Computed values

Ca5La2Ti8O24 (space group Pm); PBE0; magnetic moment per atom: 0.0 Bohr magnetons per atom